Simulation summary

cubic K₂SnCl₆, -1% uniaxial strain along [111] by PBE0@PBE => calculated smallest direct gap 4.526 eV
Sc4GaN5 (space group I4/mmm) by HSE06+D3(BJ)-ATM => calculated smallest direct gap 1.209 eV